- Mg4In (space group I4/m): r2SCAN volumetric mass density 3.13 g/cc, decomposition energy ΔEd (compound minus competing phases) 18 meV atom⁻¹, energy of cohesion 1.92 eV/atom, density of states at the Fermi level 0.38 per eV per atom
- BiScLi (space group F-43m): r2SCAN volumetric mass density 6.55 g/cc, decomposition energy ΔEd (compound minus competing phases) 330 meV atom⁻¹, energy of cohesion 2.99 eV/atom, density of states at the Fermi level 0.57 per eV per atom